InGa2P3(1 1 0) [#36], 11.6-Å-thick slab / DFT-LDA / electron affinity (EA): 4.06 eV
Ta2O5 [Pmmn], (010) surface, 6.5 Å film / GGA-PBEsol / electron affinity (EA): 3.77 eV [expt.: Ta2O5 (phase not stated): electron affinity = 3.3 eV]
GaAlP2(11-20) [#160], 3.9-Å-thick slab / GGA-PBE / electron affinity (EA): 3.75 eV
Li2AgBr3 [C2/m], (010) surface, 6.0 Å film / PBE+D3 / electron affinity (EA): 3.43 eV
HfO2 [P42/nmc], (100) surface, 5.3 Å film / GGA-PBEsol / electron affinity (EA): 2.10 eV [expt.: HfO2 (phase not stated): electron affinity = 2.5 eV]
zincblende tin carbide(1 1 0), 5.3 Å layer with hydrogen surface passivation / GGA-PBE / electron affinity (EA): 2.22 eV
cadmium(II) sulfide(10-10) [#186], 3.6-Å-thick slab / GGA-PBE / electron affinity (EA): 3.95 eV [expt.: CdS (wurtzite, P63mc): electron affinity = 4.73 eV]
theta-Al2O3 [C2/m], (100) surface, 17.4 Å film / WC / electron affinity (EA): 2.79 eV [expt.: Al2O3 (phase not stated): electron affinity = 1.92 eV]
aluminum antimonide(1 1 0), 8.8-Å-thick slab / PBEsol+D3(BJ) / electron affinity (EA): 4.18 eV [expt.: electron affinity = 3.65 eV (single crystal, (110) face, photoelectric threshold minus gap)]
MnSeO3 [Pnma], (100) surface, 6.0 Å film / r²SCAN (remark: not the ground state) / electron affinity (EA): 3.72 eV
ferroelectric LiNbO3 [R3c], (11-20) surface, 7.7 Å film / r²SCAN / electron affinity (EA): 4.19 eV [expt.: LiNbO3 (R3c): electron affinity = 1.5 eV]
AlBN2 [R3m], (11-20) surface, 14.2 Å film / GGA-PBE (remark: doubtful: the cells may differ in a second way, such as a distortion that only some of them made, so their differences needn't come from the stated change) / electron affinity (EA): 2.42 eV
NaTaN2(11-20) [#166], 4.7-Å-thick slab / GGA-PBEsol / electron affinity (EA): 3.21 eV
sodium yttrium sulfide(11-20) [#166], 6.0-Å-thick slab / BLYP / electron affinity (EA): 2.45 eV
niobia [#11], two-dimensional crystal, 1L / PBE+D3(BJ) / electron affinity (EA): 6.35 eV [expt.: Nb2O5 (phase not stated): electron affinity = 4.25 eV]
Al2SeS [#160], two-dimensional crystal, 3L / GGA-PBEsol (remark: doubtful) / electron affinity (EA): 4.19 eV
CdZn4SSe4(1 0 0) [#44], 4.0-Å-thick slab / RPBE / electron affinity (EA): 2.98 eV
BiSbSeTe2 [#10], two-dimensional crystal, 1L / r2SCAN+D3(BJ) / electron affinity (EA): 4.36 eV
In3PSb2(0 1 0) [#44], 20.1-Å-thick slab / GGA-PBEsol / electron affinity (EA): 4.39 eV
cadmium(II) chloride [#115], two-dimensional crystal, 2L / PBE0@PBE / electron affinity (EA): 3.75 eV
wurtzite gallium antimonide(10-10), 14.9-Å-thick slab / GGA-PBEsol / electron affinity (EA): 4.07 eV [expt.: GaSb (zinc blende, F-43m): electron affinity = 4.06 eV]
PbSnS3, sheet / HSE (remark: doubtful) / electron affinity (EA): 6.61 eV
AsP(11-20) [#160], 21.8-Å-thick slab / GGA-PBEsol / electron affinity (EA): 4.76 eV
MgZnBr4 [#10], two-dimensional crystal, 2L / PBE+D3(BJ) / electron affinity (EA): 3.65 eV
PbGeSSe(1 0 0) [#31], 8.1-Å-thick slab / GGA-PBEsol / electron affinity (EA): 3.81 eV
Al2Ga2Te2SeS, sheet / GGA-PBEsol (remark: doubtful) / electron affinity (EA): 4.05 eV
MgSnO2(0 1 0) [#11], 7.0-Å-thick slab / GGA-PBE / electron affinity (EA): 2.86 eV
B1 aluminum nitride(1 1 0), 10.0-Å-thick slab / BLYP / electron affinity (EA): 3.08 eV [expt.: AlN (wurtzite, P63mc): electron affinity = 1.9 eV (298 K)]
Ge2SSe, two-dimensional crystal / HSEsol / electron affinity (EA): 3.20 eV
Sc5InN6 [Cmmm], (010) surface, 20.5 Å film / GGA-PBE / electron affinity (EA): 3.57 eV
InGaNAs(11-20) [#160], 3.6-Å-thick slab / DFT-LDA / electron affinity (EA): 4.11 eV
wurtzite zinc(II) selenide(10-10), 14.0-Å-thick slab / PBE+D3(BJ) / electron affinity (EA): 4.14 eV [expt.: ZnSe (cubic, F-43m): electron affinity = 4.09 eV]